First-principles data

Calculations on CaCN2 (R-3m) with HSE06 hybrid DFT yield a formation enthalpy of -0.90 eV atom⁻¹. Experimentally, it has a formation enthalpy of -350.6 kJ/mol (F5_1, 298 K). With r2SCAN meta-GGA, we obtain for Li4Pd3H3 (P4/mmm) a formation enthalpy of -0.43 eV atom⁻¹. With r2SCAN meta-GGA, we obtain for La3Au4Ge4 (P-4m2, #115) a formation enthalpy of -0.82 eV atom⁻¹. Calculations on IrB2 (Pmmn, #59) with r²SCAN+rVV10 yield a formation enthalpy of -0.11 eV atom⁻¹. Calculations on Ba2RhPt (P-3m1, #164) with r2SCAN meta-GGA yield a formation enthalpy of -0.53 eV atom⁻¹. Calculations on Ru2PtSiP (P3m1, #156) with r2SCAN meta-GGA yield a formation enthalpy of -0.59 eV atom⁻¹. With r2SCAN meta-GGA, we obtain for K2Re3Se6 (C2/c) a formation enthalpy of -0.80 eV atom⁻¹. Calculations on Na3Mg2SbO6 (C2/m, #12) with r2SCAN meta-GGA yield a formation enthalpy of -2.25 eV atom⁻¹. With r2SCAN meta-GGA, we obtain for ordered Ga0.5Al1.5O3 (R3, #146) a formation enthalpy of -3.00 eV atom⁻¹. Calculations on LaCo2GeSi (I4mm, #107) with r2SCAN meta-GGA yield a formation enthalpy of -0.59 eV atom⁻¹. With r2SCAN meta-GGA, we obtain for Sr2Mo2Ni12Ga3 (R3m) a formation enthalpy of -0.13 eV atom⁻¹. With r2SCAN meta-GGA, we obtain for AcGaGe (Imma, #74) a formation enthalpy of -0.78 eV atom⁻¹. Calculations on CsPt2Sn2 (P-3m1, #164) with r2SCAN meta-GGA yield a formation enthalpy of -0.35 eV atom⁻¹. Calculations on orthorhombic CoP with r2SCAN meta-GGA yield a formation enthalpy of -0.51 eV atom⁻¹. Experiment gives it a formation enthalpy of -146 kJ/mol (298 K). Calculations on UAl2Si2 (P-3m1, #164) with r2SCAN meta-GGA yield a formation enthalpy of -0.23 eV atom⁻¹. Calculations on MgZrN2 (I41/amd) with r2SCAN meta-GGA yield a formation enthalpy of -1.61 eV atom⁻¹. With DFT (PBE), we obtain for LaPtGe3 (I4mm, #107) a formation enthalpy of -0.75 eV atom⁻¹. Calculations on Th3ZrO8 (Pm-3m, #221) with r2SCAN meta-GGA yield a formation enthalpy of -3.99 eV atom⁻¹. Calculations on MgPt8Ag (C2/m, #12) with DFT (PBE) yield a formation enthalpy of -0.25 eV atom⁻¹. Calculations on NaSnBr3 (R-3) with r²SCAN+rVV10 yield a formation enthalpy of -1.18 eV atom⁻¹. With r2SCAN meta-GGA, we obtain for SrCuPS4 (Ama2, #40) a formation enthalpy of -1.00 eV atom⁻¹. Calculations on BaInGaTe4 (P4/nbm) with r²SCAN+rVV10 yield a formation enthalpy of -0.93 eV atom⁻¹. Calculations on BaCuSb (P63/mmc, #194) with r2SCAN meta-GGA yield a formation enthalpy of -0.84 eV atom⁻¹. With r2SCAN meta-GGA, we obtain for half-Heusler MgCuSb (F-43m) a formation enthalpy of -0.34 eV atom⁻¹. Calculations on Ba4PdPt3 (P-3m1, #164) with r2SCAN meta-GGA yield a formation enthalpy of -0.82 eV atom⁻¹. With r2SCAN meta-GGA, we obtain for BaZn2O3 (Pna21, #33) a formation enthalpy of -2.05 eV atom⁻¹. Calculations on PbI2 (Fm-3m, #225) with r²SCAN+rVV10 yield a formation enthalpy of -0.62 eV atom⁻¹. In the lab, PbI2 (P-3m1) shows a formation enthalpy of -175 kJ/mol (298 K). With r²SCAN+rVV10, we obtain for CsTl2InCl4 (I4mm, #107) a formation enthalpy of -1.42 eV atom⁻¹. With DFT (PBEsol), we obtain for MgCoNiSi2 (P4/nmm) a formation enthalpy of -0.46 eV atom⁻¹. Calculations on PbTh3Si4O16 (P-4m2, #115) with r²SCAN+rVV10 yield a formation enthalpy of -3.21 eV atom⁻¹. Calculations on PrMgSn (Pnma) with r2SCAN meta-GGA yield a formation enthalpy of -0.68 eV atom⁻¹. With r2SCAN meta-GGA, we obtain for BaAgBi (P4/nmm, #129) a formation enthalpy of -0.72 eV atom⁻¹.